Q: What does r2SCAN meta-GGA give for hydrogen interstitial defect in a-In-Si-O, In/Si = 14/1 (charge -1, as a hydroxyl whose O is bonded to In at 2.19 Å, In at 2.25 Å, with the next O 2.21 Å from H) (remark: a learned potential made the glass; this method's wavenumbers just missed their lab check)?
A: The O-H stretching frequency in the harmonic approximation is 3652 cm-1, the R_O-H is 0.969 Å and the net Bader charge of H is 0.55 e.